Calculated properties

With DFT-r2SCAN, we obtain for Ta5W4Ir [P4/mmm] a field gradient Vzz (Ir) of -25.6 ×10²¹ V/m², a field gradient's asymmetry (Ir) of 0.00, a quadrupole coupling size (Ir) of 506 MHz and a highest NQR line (Ir) of 253 MHz.

With DFT-r2SCAN, we obtain for LaIrZn2 [R3m] a field gradient Vzz (Ir) of 25.7 ×10²¹ V/m² and a field gradient's asymmetry (Ir) of 0.00.

With DFT-r2SCAN, we obtain for Pd3Au intermetallic [I4/mmm, no. 139] a field gradient Vzz (Au) of 1.30 ×10²¹ V/m², a field gradient's asymmetry (Au) of 0.00, a quadrupole coupling size (Au) of 17.1 MHz and a highest NQR line (Au) of 8.57 MHz.

With DFT-r2SCAN, we obtain for PdCuAu [Cmcm] a field gradient Vzz (Au) of -2.68 ×10²¹ V/m², a field gradient's asymmetry (Au) of 0.32, a quadrupole coupling size (Au) of 35.5 MHz and a highest NQR line (Au) of 18.0 MHz.

With DFT-r2SCAN, we obtain for La2Mg4RhPt [Amm2] a field gradient Vzz (Pt) of 29.6 ×10²¹ V/m² and a field gradient's asymmetry (Pt) of 0.60.

With DFT-r2SCAN, we obtain for Sr5Pt2Zn5 intermetallic [C2/m, no. 12] a field gradient Vzz (Pt) of 17.5 ×10²¹ V/m² and a field gradient's asymmetry (Pt) of 0.18.

With DFT-r2SCAN, we obtain for CaIrPtAl2 [P4/nmm] a field gradient Vzz (Ir) of 30.8 ×10²¹ V/m² and a field gradient's asymmetry (Ir) of 0.00.

Calculations on the scandium platinum germanide Sc5Pt4Ge6 [Immm, no. 71] with DFT-r2SCAN yield a field gradient Vzz (Pt) of 15.8 ×10²¹ V/m² and a field gradient's asymmetry (Pt) of 0.46.

Calculations on the barium strontium gold nitride BaSrAuN [Cmcm, no. 63] with r²SCAN+rVV10 yield a field gradient Vzz (Au) of -7.61 ×10²¹ V/m², a field gradient's asymmetry (Au) of 0.64, a quadrupole coupling size (Au) of 101 MHz and a highest NQR line (Au) of 53.6 MHz.

With DFT-r2SCAN, we obtain for the calcium iridium zinc nitride Ca2IrZnN [P4/mmm, no. 123] a field gradient Vzz (Ir) of -44.5 ×10²¹ V/m² and a field gradient's asymmetry (Ir) of 0.00.

Calculations on the barium silver gold oxide Ba4AgAuO6 [Cmcm, no. 63] with DFT-r2SCAN yield a field gradient Vzz (Au) of 26.6 ×10²¹ V/m², a field gradient's asymmetry (Au) of 0.45, a quadrupole coupling size (Au) of 352 MHz and a highest NQR line (Au) of 182 MHz.

Calculations on BaMg2Au2Ga2 intermetallic [R-3m, no. 166] with DFT-r2SCAN yield a field gradient Vzz (Au) of 17.4 ×10²¹ V/m², a field gradient's asymmetry (Au) of 0.00, a quadrupole coupling size (Au) of 230 MHz and a highest NQR line (Au) of 115 MHz.

Calculations on PrPdHg [P-62m] with DFT-r2SCAN yield a field gradient Vzz (Hg) of 3.89 ×10²¹ V/m², a field gradient's asymmetry (Hg) of 0.24, a quadrupole coupling size (Hg) of 36.4 MHz and a highest NQR line (Hg) of 18.4 MHz.

Calculations on the yttrium zirconium iridium oxide YZrIrO6 [P-31c, no. 163] with DFT-r2SCAN yield a field gradient Vzz (Ir) of 19.7 ×10²¹ V/m², a field gradient's asymmetry (Ir) of 0.25, a quadrupole coupling size (Ir) of 389 MHz and a highest NQR line (Ir) of 197 MHz.

Calculations on Sc8IrSn2 [C2/m] with DFT-r2SCAN yield a field gradient Vzz (Ir) of 11.7 ×10²¹ V/m², a field gradient's asymmetry (Ir) of 0.06, a quadrupole coupling size (Ir) of 230 MHz and a highest NQR line (Ir) of 115 MHz.

With DFT-r2SCAN, we obtain for MgPt2Zn intermetallic [Cmmm, no. 65] a field gradient Vzz (Pt) of 21.0 ×10²¹ V/m² and a field gradient's asymmetry (Pt) of 0.09.